{"formula": "C16H10N4O5", "sg": "C2/c, monoclinic", "xc": "r2SCAN+rVV10", "effective mass of electrons [m_e]": 3.70}
{"formula": "scandium zirconium tantalum nitride Sc3Zr3TaN8", "sg": "R-3m, rhombohedral", "xc": "hybrid DFT (HSE06)", "computed Eg^SOC [eV]": 0.00}